[r²SCAN] orthorhombic Na3Sr2SbO6 (space group Fddd): E_form = -2.21 eV per atom